Computed values

compound & space group & case & method & remark & log₁₀ solubility of Ar (Ar/host atomic ratio) at 100 °C & log₁₀ solubility of Ar (Ar/host atomic ratio) at 400 °C & log₁₀ solubility of Ar (Ar/host atomic ratio) at 800 °C \\
\hline
IrO$_2$ (iridium dioxide) & P4$_2$/mnm & Ar interstitial, Ar partial pressure 1 bar, compound phases not considered & RPBE on rescaled r2SCAN geometries & not checked against measurements & -134.5 & -77.8 & -51.6 \\
Ti (titanium) & P6$_3$/mmc & Ar trapped at a vacancy, exposed to Ar at a partial pressure of 1 bar, vacancy population equilibrated, in the absence of compound formation & r2SCAN meta-GGA & not checked against measurements & -85.0 & -49.4 & -32.8 \\